Calculated properties

[LAK on r²SCAN geometries] amorphous InGaZnO4 of low density (5.53 g/cm³), Ga atom (bonded to 4 O at 1.82 to 1.86 Å), defect-free, quenched sample 3 (remark: such values missed their lab check; a learned potential made the glass): nuclear quadrupole coupling constant C_Q of ⁷¹Ga = 22.0 MHz